Task: estimate the r²SCAN result for a beryllium interstitial defect in Si (silicon) (total magnetic moment 1 μB for q = +1 and 0 μB for q = 0, metastable configuration at q = 0) (remark: such energies were too low in their lab check).
Answer: vertical photoluminescence energy for electron capture at charge +1 0.09 eV, vertical photoionisation energy for electron release from charge state 0 0.16 eV, vertical emission energy for radiative hole capture at charge state 0 0.62 eV and E_opt (vertical), hole photoionization to the valence band from charge +1 0.69 eV

Task: estimate the ωB97M-V//ωB97X-D3(BJ) result for the exit-channel complex of the gas-phase RhF6 + SiH3 → RhF5 + SiH3F abstraction (triplet multiplicity) (remark: not checked against measurements).
Answer: 298 K enthalpy referenced to the isolated reactants -568.2 kJ/mol

Task: estimate the r²SCAN result for substitutional tungsten on the silicon site in NiSi (nickel monosilicide) in Pnma, orthorhombic (chemical-potential range limited by precipitation of the pure elements or by vacancies forming spontaneously, without other compounds as competing phases) (remark: not checked against measurements).
Answer: W impurity formation energy in the Ni-rich limit, referenced to bulk W 2.34 eV and W impurity formation energy in the Si-rich limit, referenced to bulk W 3.28 eV

Q: What does LAK on r2SCAN geometries give for an O atom (bonded to 4 In at 2.11 to 2.50 Å) in amorphous In-Ga-Zn oxide (In:Ga:Zn = 1:2:1) (defect-free, quenched sample 4) (remark: such values missed their lab check; a learned potential made the glass)?
A: The ¹⁷O quadrupole coupling constant (C_Q) is 2.06 MHz.

Q: What does PBEsol + Boltzmann transport with a constant mean free path give for Pt3Sb2 in Ibam, orthorhombic (structure optimized with r2SCAN, axes chosen so that b > a > c) (remark: the same calculation in r2SCAN missed its lab check; the mean Hall coefficient's sign depends on the scattering that is assumed)?
A: The weak-field ordinary Hall coefficient at 295 K with the magnetic field along the a axis is 0.738 ×10⁻¹⁰ m³/C, the ordinary Hall coefficient R_0 at 295 K in a weak field parallel to b (negative for electron-like carriers) is -1.08 ×10⁻¹⁰ m³/C, the 295 K low-field ordinary Hall coefficient (B along c, electrons negative, holes positive) is -2.35 ×10⁻¹⁰ m³/C and the directional mean of the ordinary Hall coefficient for ω_cτ ≪ 1 at 295 K (R_H < 0 for electrons) is -0.896 ×10⁻¹⁰ m³/C.

Task: estimate the r2SCAN+rVV10//rev-vdW-DF2 result for CO_ad → C_ad + O_ad on Al/Co-terminated CoAl(110) (remark: the same calculation in rev-vdW-DF2 missed its lab check; the slab's lower magnetic state isn't used).
Answer: activation energy from the adsorbed reactant 2.02 eV and TS energy vs. gas-phase reactant -0.50 eV

Q: What does RPBE//r2SCAN+rVV10 give for the reaction O(surface) + H2S(g) → S(surface) + H2O(g) on initially bare anatase TiO2(101), after replacing 0.9 O per nm² by S (in-plane supercell area: 1.16 nm2) (remark: not checked against measurements)?
A: The average reaction energy from zero to this coverage is 0.37 eV.

Task: estimate the ωB97M-V/SMD//B3LYP-D4 result for the aqueous cleavage of the Si-O bond of Si(OH)2-O in the ring Si(OH)2O(SiH2O)3 (a cluster model of SiO2) by water (3 further explicit waters, in pure water, associative path) (remark: this method missed its lab check).
Answer: electronic complexation energy (reactant complex minus separated reactants) -43.1 kJ/mol, E_el(TS1, Si-O formation) − E_el(separated reactants) -5.5 kJ/mol, electronic energy of formation of the first intermediate (adduct) from the isolated reactants -7.4 kJ/mol, electronic energy of TS2 (2 H transfers) relative to the separated reactants 23.9 kJ/mol, INT2 (adduct) electronic energy relative to infinitely separated reactants 17.8 kJ/mol and electronic energy at the third saddle point (breaking Si···O bond, transfer of H) with the separated reactants taken as zero 25.9 kJ/mol

Q: What does r2SCAN+rVV10 give for a top Hf atom (originally bonded to 5 O) carrying 4 tfac (the surface has 4 H on its O atoms; tfac = trifluoroacetylacetonate) on a-HfO2 surface, no adsorbates (in-plane supercell area: 1.19 nm2) (remark: a state may be metastable; crowded by its periodic images; one patch of a glass that a learned potential made)?
A: The Bader charge q of the hafnium atom is 2.80 e, the Q_Bader(ligands, total) is -2.98 e, the displacement of the Hf atom away from the surface is 2.56 Å, the shortest bond length between the Hf atom and the surface is 2.10 Å and the number of surface bonds retained by the Hf atom is 2.

Q: What does LDA on r2SCAN geometries give for [0001](11-20) slip in ZrB2 (zirconium diboride) in P6/mmm, hexagonal (slip between atomic layers separated by 1.58 Å) (remark: not checked against measurements)?
A: The unstable stacking fault energy γ_usf with in-plane relaxation also allowed is 3661 mJ/m².

Task: estimate the RPBE-D3//r2SCAN+rVV10 result for NH3 adsorbed on Ge(110)-(1×1)-H with monolayer H termination of the top Ge atoms (associative (non-dissociative) adsorption at 0.74 nm⁻²) (remark: not checked against measurements).
Answer: E_slab+ads − E_slab − E_ads,free -0.16 eV

Task: estimate the rev-vdW-DF2//PBE0-D3(BJ) result for the gas-phase reaction Co(Me-amd)2 → Co(Me-amd) + Me-amd (Me-amd: N,N'-dimethylacetamidinate) (remark: not checked against measurements; a ground state's spin is unsure).
Answer: molar enthalpy of reaction at 298 K 349.1 kJ/mol

Task: estimate the optB88-vdW//rev-vdW-DF2 result for release of N,N'-dimethylacetamidinate from adsorbed Al(Me-amd)I2 as Me-amd*, leaving AlI2*, on Al/Sc-terminated Al3Sc(111) (Me-amd: N,N'-dimethylacetamidinate) (remark: this method puts whole depositions too far uphill; an adsorbate has partly split).
Answer: energy change of the surface reaction, each species adsorbed on its own 0.21 eV

Task: estimate the B2GP-PLYP-D3(BJ)//ωB97X-D3(BJ) result for the gas-phase dissociative electron attachment e⁻ + AlMe2(NEt2) → AlMe2⁻ + NEt2 (remark: not checked against measurements).
Answer: 0 K thermochemical threshold energy 3.24 eV

Task: estimate the HSE result for the F-for-O substitution in amorphous In-Ga oxide with 1 In to every 5 Ga (O site originally coordinated by two Ga (1.84, 1.87 Å) and one In (2.09 Å), Fermi level at the CBM, referenced to ½F2 and ½O2) (remark: a learned potential made the glass; not checked against measurements; one site in one model).
Answer: formation energy of the defect in the -1 charge state 0.33 eV

Task: estimate the r2SCAN+rVV10 result for the cross-layer N_TeV_Te complex in suspended monolayer 2H-MoTe2.
Answer: favoured charge state q for E_F in the middle of the gap 0.00 e

Q: What does PBEsol on r2SCAN+rVV10 geometries give for a rutile TiO2 supercell (8 formula units) with 4 Si substituting for Ti (SG Cm, 1 SQS cell, unstressed, ideal-rutile axes a ≤ b) (remark: this method missed its lab check)?
A: The high-frequency dielectric constant along a is 5.30, the relative permittivity at optical frequencies for E ∥ b is 5.30 and the electronic (ion-clamped) permittivity along c is 6.19.

Q: What does PBEsol on HSE06 geometries give for substitutional phosphorus on the silicon site next to an oxygen interstitial defect in beta-silicon nitride in P63/m, hexagonal (charge 0, spin 1/2, about Cs symmetry, nucleus: Si with 4 N at 1.73 to 1.74 Å, 3.35 Å from the atom with the most spin, mean of 2 alike)?
A: The integrated spin magnetization in the atom's Voronoi volume is 0.002 electrons.

Task: estimate the r²SCAN result for Co substituting for Si at the coincidence interface of B20 CoSi(001) with bcc Ta(110) (a single antisite atom per 1.15 nm², 6:15 in-plane cell ratio, misoriented by 1°, Ta strained 2.7%/-3.2%) (remark: not checked against measurements; an idealized interface, with no sites tried inside the Ta; a lower structure may exist; the host has moments that may be an artifact; the interface was relaxed in a higher electronic state; the conductor would break within itself first).
Answer: free-surface segregation energy from a substitutional site in bulk CoSi (negative if bound) (antisite atom on the Ta fracture surface) 0.63 eV

Task: estimate the GGA-PBEsol result for the band of the Si-H stretch of SiH bonded to two C and Si (2 modes per cell) at the reacting site before the step CH3(g) + H* → CH4(g) (at a surface Si atom) on H-covered 3C-SiC(001)-2×1 (1.5 nm² cell) (remark: not checked against measurements; rough, from few k-points).
Answer: in-plane IR intensity per cell (x + y) 130 km/mol

Q: What does a collision-limit estimate on ωB97M(2)//PBE0-D3(BJ) give for the gas-phase reaction Cd(OMe)2 → Cd(OMe) + OMe (remark: not checked against measurements)?
A: The log10(k∞,max/s⁻¹) at 200 °C is -11.8, the log10(k∞,max/s⁻¹) at 300 °C is -6.5 and the log10(k∞,max/s⁻¹) at 400 °C is -2.7.

Task: estimate the r2SCAN on r2SCAN+rVV10 geometries result for a surface W atom (bonded to 10 W, and to O of the adsorbate; 0.1 Å above the adsorbate-free surface's top heavy atom; one of 2 alike) beside intact adsorbed MeCHO on uncovered (110) face of tungsten (0.88 nm⁻² coverage).
Answer: Q_Bader of W (ground state) 0.23 e, Bader charge of W with the core hole (hole charge included) -0.33 e and spread of the W 4f7/2 initial-state shifts across like atoms (highest minus lowest) 0.14 eV

Task: estimate the HSE result for an O vacancy holding one H in amorphous In-Ga oxide (In:Ga = 3:1) (mean over 3 sites with 1 In + 2 Ga around the site) (remark: a learned potential made the glass; not checked against measurements).
Answer: energy change per H on filling the vacancy from H2 gas (negative if energy is released), charge state 0 when empty and +1 when filled, E_F = E_C -0.44 eV and energy change per H on filling the vacancy from H2 gas (negative if energy is released), charge state +2 when empty and +1 when filled, E_F = E_C 0.14 eV

Task: estimate the RPBE//r2SCAN+rVV10 result for the reaction Hf(CH3)3* + F* → HfF(CH3)3(g) at the added Hf atom (originally bonded to 6 F) on HfF4(100) plus one HfF4 unit (in-plane supercell area: 1.52 nm2) (remark: not checked against measurements).
Answer: desorption energy (E_des) of the etch product 0.24 eV

Task: estimate the HSE06 on r2SCAN geometries result for an H atom (of a hydroxyl; nearest O at 0.971 and 2.73 Å; its O has Zn at 1.99 Å (which has 4 O), Zn at 2.08 Å (4 O), In at 2.35 Å (6 O)) at interstitial H (charge -1; as a hydroxyl; nearest metals Zn at 2.4 Å, Zn at 2.5 Å, In at 2.7 Å, Zn at 2.9 Å and Zn at 3.3 Å) in a-InGaZnO (In:Ga:Zn = 5:1:6) (remark: such values missed their lab check, which had only other elements; a learned potential made the glass; it may ionize in a larger cell; metals trap two of the electrons, and in HSE06 such forms are almost never as stable as charge +1).
Answer: ²H C_Q 0.290 MHz and EFG asymmetry parameter η 0.01

Q: What does rev-vdW-DF2//r2SCAN+rVV10 give for the reaction RuCpEt(CO)2 → C9H9O2Ru* + H* (by C-H scission; RuCpEt(CO)2 = dicarbonyl(cyclopentadienyl)(ethyl)ruthenium) on model native oxide of Cu: Cu2O(100), bridging OH coverage 5.6 per nm² (1.43 nm² periodic slab model) (remark: r2SCAN+rVV10 missed its lab check on barriers)?
A: The energy barrier with respect to the adsorbed state is 1.42 eV and the TS energy relative to separated reactants is 0.76 eV.

Task: estimate the ωB97M(2)//PBE0-D3(BJ) result for gaseous Co(guan)2 (guan: N,N'-diisopropyl-2-dimethylamidoguanidinato) (remark: a ground state's spin is unsure).
Answer: energy of the doublet relative to the quartet -4.0 kJ/mol

Task: estimate the LC-ωPBE-D3(BJ)/SMD//B3LYP-D4 result for the aqueous cleavage of the Ge-Ge bond of Ge(GeH3)(OH)2-GeH3 (a cluster model of germanium) by HF with H3O⁺ (3 additional explicit water molecules, 1 M preassociated etchant, associative pathway) (remark: this method missed its lab check; the change with temperature is unreliable; ωB97M-V's barriers for Ge and SiGe are far above those from measured etch rates).
Answer: log10 of the Eyring rate constant per bond (s⁻¹) at 80 °C and 1 M preassociated etchant -13.1

Task: estimate the transition-state theory on optB88-vdW//r2SCAN+rVV10 result for the reaction MoOCl4 → MoOCl4* (with its Mo=O added across a bond of the surface's Si, which opens) on amorphous SiO2 with 4.1 Si-CH3 groups/nm² (at a gas pressure of 10 Pa, in a 1.45 nm² simulation cell) (remark: r2SCAN+rVV10 missed its lab check on sticking probabilities; an unconfirmed saddle; may include the release of crowding strain; one patch of a glass that a learned potential made; the slab may have a lower form; with estimated vibrations).
Answer: E_a(from adsorbed state, 250 °C) in the Arrhenius rate law 1.43 eV, lg(k/s⁻¹) for the reaction starting from the adsorbed state, 250 °C -1.1, base-10 logarithm of the reverse rate coefficient in s⁻¹ at 250 °C 8.0 and log10(forward TOF / s⁻¹) at 250 °C, without the back reaction -6.9

Q: What does RPBE give for P_Si substitutional defect at the coincidence-site interface of tetragonal-phase WSi2(110) and Ti-terminated TiN(111) (area per solute 0.71 nm², supercell with 4:9 surface cells, rotation angle 0.2°, in-plane strains in TiN of 1.2% and 0.4%) (remark: not checked against measurements; an idealized interface, with no sites tried inside the TiN)?
A: The energy change on moving the solute from a substitutional site in bulk WSi2 to the most stable segregation site is -0.76 eV.

Q: What does ωB97M-V//r2SCAN+rVV10 give for the reaction [C2H5O]* + Hf(NMe2)4 → NMe2* + [C2H5O]Hf(NMe2)3 (Hf(NMe2)4 = tetrakis(dimethylamido)hafnium) at a full inhibitor layer of ethanol (bound by EtOH + OH* → C2H5O* + H2O; 4.7 per nm²), less one molecule per cell, on amorphous Ta2O5 with 4.7 OH/nm² (1.27 nm² periodic slab model) (remark: not checked against measurements; in the adsorbed product the ligand only bridges to the surface; one patch of a glass that a learned potential made; the slab has a lower form)?
A: The energy change of reaction from isolated reactants to adsorbed products is -2.08 eV.

Task: estimate the HISS result for an O vacancy with added F near the interface of Al2O3 on Al0.25Ga0.75N(0001) (interface 1 between Al0.25Ga0.75N (Ga face, (0001)) and amorphous Al2O3, 0.8 Å into the Al2O3) (remark: one site in one model; shallow levels aren't counted).
Answer: stable charge state across the Al0.25Ga0.75N band gap 1 e